Calculated properties

| compound | symmetry | case | functional | remark | result |
|---|---|---|---|---|---|
| Sn3Pt2 | P6_3/mmc | Ni incorporated on the Sn sublattice (10-fold site), x_Ni = 16.7% | PBEsol+DMFT | - | largest long-lived d-shell local moment in the paramagnetic state 0.519 Bohr magnetons; max. d-shell μ_inst 1.032 Bohr magnetons |
| ScSb3Se6 | Cm | neutral Sb vacancy defect (site 1 of 3), calculated in a cell of 30 atoms | HSE06+D3(BJ) | doubtful | total magnetization of the cell 1 Bohr magnetons; largest atomic spin magnetic moment 0.148 Bohr magnetons |
| AuBa3 | - | (11-20)-oriented film, ~14 Å thick, outermost Au replaced by Cu | r2SCAN | - | electronic DOS in a window of about ±0.2 eV centered on the Fermi energy 1.327 states/eV per atom |
| Pt2Nb | Immm | Au incorporated on the Pt sublattice, 1 of 18 replaced | PBEsol | - | ΔE_sub 0.79 eV |
| VHgO3 | P-1 | - | HSE06+D3(BJ) | - | calculated bandgap 2.82 eV |
| (001)-oriented GaInYN3 surface | P2_1 | 10.6-Å-thick slab | HSEsol | - | calculated direct band gap 2.218 eV |
| InNb4C2Se | P-6m2 | - | PBEsol | without LO-TO splitting | highest-frequency Γ mode without LO–TO splitting 649 cm-1 |
| (010)-oriented InZnAgTe3 surface | Cm | 4.5-Å-thick slab | PBEsol | - | valence band maximum below the vacuum level 5.10 eV |
| Pt3Mo8W | P2/m | neutral Mo vacancy defect (site 1 of 5), 24-atom supercell, elemental reference states | HSE06 | doubtful: it includes the strain energy of another functional's geometry | defect formation energy 2.90 eV |
| (101)-oriented Ir5VNb4 surface | P4/mmm | 11.2-Å-thick slab | HISS | - | electronic DOS in a window of about ±0.2 eV centered on the Fermi energy 0.516 states/eV per atom |
| NbTaAlScO8 | Cm | - | PBEsol | - | calculated bandgap 3.30 eV |
| Au2SrBa4O8 | I4/mmm | neutral Sr on the Ba site, 30-atom supercell, elemental reference states | r²SCAN+D4 | - | defect formation energy -0.22 eV |
| (001)-oriented Ag2Au5 surface | C2/c | 11.2-Å-thick slab | TM | doubtful: it includes the strain energy of another functional's geometry | surface energy 1.43 J/m2 |
| (110)-oriented ordered W0.625Mo0.375 surface | P4/mmm | 8.9-Å-thick slab | HSE06 | doubtful | electronic DOS in a window of about ±0.2 eV centered on the Fermi energy 0.636 states/eV per atom |
| Fe3Ni5 | Cmmm | - | PET-OMat-S (machine-learned potential) | - | formation energy -0.06 eV per atom |
| TiP2O6F2 | P-3m1 | sheet, 3 layers | rVV10 | - | effective mass of electrons 0.99 m0 |
| Cu3Au-type SnPt3 | - | - | rSCAN | - | electronic DOS in a window of about ±0.4 eV centered on the Fermi energy 0.317 states/eV per atom |
| (100)-oriented Ni7Pd3 surface | C2/m | 12.7-Å-thick slab | HSE03 | doubtful: it includes the strain energy of another functional's geometry | surface energy 1.27 J/m2 |
| Al3B3P4As2 | Cm | Cd substituting for Al (site 1 of 3), 1 in 6 | LDA+U | - | calculated energy separation between the highest filled and lowest empty states 0.000 eV |
| (001)-oriented Bi2NiO6 surface | P4_2/mnm | 19.5-Å-thick slab | SOGGA | - | magnetic moment per atom 0.09 μB per atom |
| MnFe3Co | Cm | - | PBEsol+DMFT | - | largest long-lived d-shell local moment in the paramagnetic state 0.729 Bohr magnetons; max. d-shell μ_inst 2.129 Bohr magnetons; quasiparticle mass renormalisation 1.844 |
| TaScO4 | P2/m | neutral Ta on the Sc site, 24-atom supercell, elemental reference states | r²SCAN-L | doubtful: it includes the strain energy of another functional's geometry | defect formation energy 4.31 eV |
| AgAu9Mg2 | P4/mmm | Pb incorporated on the Mg sublattice, 1 of 4 replaced | MACE-MPA-0 (machine-learned potential) | - | ΔE_sub 2.02 eV |
| rock-salt SnTe | Fm-3m | (11-20) surface, 17.8 Å film | r2SCAN | doubtful: it includes the strain energy of another functional's geometry | surface energy 0.24 J/m2 |